Calculated properties

compound  symmetry  case  expt.  functional  remark  result
HgBiSb  C2/m  -  -  HSE06  -  density of states within about 0.2 eV of the Fermi level 0.250 states/eV per atom
Al6Se5S  P3m1  at 0.5 gigapascals  -  HSE06+D3  -  lattice constant a 3.692 Å; lattice constant c 24.54 Å; density 3.374 g/cm³; mean distance to the nearest neighbour 2.413 Å; shortest distance from Al to its first shell of neighbours 2.343 Å; longest distance from Al to its first shell of neighbours 2.569 Å
CrZnO2  R-3m  -  -  LDA  -  density of states within about 0.2 eV of the Fermi level 0.334 states/eV per atom; mean Fermi velocity 3.773 10⁵ m/s; spin polarisation near the Fermi level 47.94 %; largest spin moment on one atom 2.603 μB
FeGeO2  Cm  -  -  rev-vdW-DF2  -  formation energy -1.12 eV/atom
Sr3MnFeO7  Cmmm  -  -  PBEsol  -  formation energy -2.35 eV/atom
C6H14N4O6  P21/c  +3% biaxial strain in the (100) plane  -  r2SCAN+D3(BJ)  doubtful  mean electron effective mass 7.24 m_e
Cs4Ca4AsPSb2  C2  -  -  r2SCAN  -  volume 40.3 Å³/atom
Fr2HfH6  P-3m1  -  -  PET-MAD-S 1.6+D3(BJ) (machine-learned potential)  -  shear modulus (Hill average) 6.39 GPa; Young's modulus (Hill average) 16.53 GPa; elastic constant C11 23.84 GPa; elastic constant C12 6.63 GPa; elastic constant C13 11.58 GPa; elastic constant C33 14.66 GPa
Cs2CaMg2Te4  C2/m  -  -  r2SCAN  -  density 4.134 g/cm³; mean distance to the nearest neighbour 3.067 Å; lattice constant a 17.50 Å; lattice constant b 4.639 Å; lattice constant c 9.010 Å; β of the conventional cell 108.2 °
C5H5BrClN  Pca21  at 1 gigapascals  -  r2SCAN+D3(BJ)  doubtful  hole mass (harmonic mean over directions) 3.668 m_e
Na2PtO3  C2/m  -  -  LDA+U  -  calculated band gap 1.46 eV
RuGaO4  P21/c  -  -  MACE-MPA-0 (machine-learned potential)  -  bulk modulus 175 GPa
C5H8F4N2O  C2/c  -  -  HSE06+D3(BJ)  -  calculated smallest direct gap 6.426 eV
Ba3Tb2O5Cl2  I4/mmm  +2.4% biaxial strain in the (110) plane, other dimensions held  -  HSE06  doubtful: the k-points may have missed a band edge, or a crossing of bands  calculated band gap 3.78 eV
C12H14Cl4N4O2Pt  P-1  at 6 GPa  -  r2SCAN+D3(BJ)  -  mean electron effective mass 2.31 m_e
LaGaB2O6  R-3  in the YGaB2O6 lattice  -  r2SCAN  doubtful  hole mass (harmonic mean over directions) 2.214 m_e
AsTe2  C2/m  uniaxially strained by -2% along [100]  -  rev-vdW-DF2  -  volume 30.6 Å³/atom
HfZr4Zn  P4/mmm  -  -  rMS-RPBEl  -  density of states within about 0.2 eV of the Fermi level 1.286 states/eV per atom
ordered In0.5Sc0.5N  P-3m1  P-3m1 configuration, 25% heteroatomic pairs  -  LDA  doubtful: it includes the strain energy of another functional's geometry  energy relative to the P-3m1 order with 50% unlike pairs -9.472 meV/atom
Ca2LaInSi  I4mm  -  -  optB86b-vdW  -  density of states within about 0.2 eV of the Fermi level 1.043 states/eV per atom
SnZnSSe  P2/m  -  -  r2SCAN  -  volume 21.6 Å³/atom
FePt3Ni8  P2/m  +3% biaxial strain in the (100) plane  -  PBEsol+DMFT  -  largest lasting moment of a d shell in the paramagnet 2.706 μB; largest instantaneous moment of a d shell 2.897 μB
LaV2Si2C  P4/mmm  -  -  MACE-MPA-0 (machine-learned potential)  -  bulk modulus 147 GPa
PtSe2  Pa-3  -  PtSe2 (P-3m1): density = 9.53 g/cm³  r2SCAN+rVV10  -  density 9.979 g/cm³; mean distance to the nearest neighbour 2.541 Å; lattice constant a 6.171 Å; shortest distance from Pt to another atom 2.541 Å